First-principles data

We ran DFT (r2SCAN) on Ti2Mn2CoIrGe2 in P-4m2, no. 115 and found that its heat of formation is -0.40 eV per atom.
We ran DFT (r2SCAN) on sillenite Bi12AlO20 and found that its heat of formation is -1.40 eV per atom.
We ran r2SCAN+U on YNi(SO4)(OH)3 in Pnma, no. 62 and found that its heat of formation is -1.93 eV per atom.
We ran DFT (r2SCAN) on NiZrSe2 in P2/m, no. 10 and found that its heat of formation is -1.09 eV per atom.
When tetragonal Er2Ge2O7 is calculated with DFT (r2SCAN), the heat of formation is -2.89 eV per atom.
We ran r2SCAN+rVV10 on Rb2YUTe4 in P2/m, no. 10 and found that its heat of formation is -1.45 eV per atom.
When Sr2IrPtZn6 in Fm-3m, no. 225 is calculated with DFT (r2SCAN), the heat of formation is -0.41 eV per atom.
We ran DFT (r2SCAN) on BaSr5 in P-62m, no. 189 and found that its heat of formation is -0.04 eV per atom.